Computed values

At the PBE0-D3(BJ)/SMD//B3LYP-D4 level, the aqueous-phase reaction of OH⁻ with the hydrogen-terminated Si10 cage that cleaves the SiHF-Si bond at an edge site representing the (100) surface (associative pathway, 3 additional explicit waters, etchant concentration 1 mol/L) (remark: this method missed its lab check; rough, as its top isn't a saddle) shows a Δ‡G at 25 °C (greatest increase from the reactants or any preceding local minimum) of 47.1 kJ mol⁻¹ and a base-10 logarithm of the per-bond Eyring rate in s⁻¹ at 25 °C and an etchant concentration of 1 mol L⁻¹ of 4.5.

At the rev-vdW-DF2//r2SCAN+rVV10 level, the reaction Ru(dmbd)(CO)3 → Ru(dmbd)(CO)2* + CO* (dissociative adsorption; dmbd = 2,3-dimethylbutadiene) on clean Co(0001) (surface supercell of 0.84 nm²) (remark: r2SCAN+rVV10 missed its lab check on barriers) shows a surface reaction barrier from the adsorbed reactant, E$_{act}$ of 0.12 eV, an E$_{TS}$ − E(separated reactants) of -2.44 eV, a reverse activation energy of 0.60 eV and an effective energy barrier (largest climb from any state to any later state on the path) of 0.12 eV.

According to rev-vdW-DF2, the in-layer Se interstitial defect in free-standing ML 1T-PtSe$_2$ (remark: a further charge may be stable) has a stable defect charge q (E$_F$ = midgap) of 0.00 e.

At the ωB97M-V/SMD//B3LYP-D4 level, transition state 2 of the aqueous Si(NH$_2$)F$_2$-NHSiH$_3$ + HF reaction (Si-N cleavage, silicon nitride cluster model) (3 further explicit waters, etchant at 1 mol/L, associative path; at this point: Si-O forms) shows a Wiberg bond index of the Si–N bond to the leaving group of 0.76, a central Si atomic charge (IAO) of 1.95 e, a leaving-nitrogen IAO charge of -1.21 e and a Wiberg index for the partially formed Si-O bond of 0.07.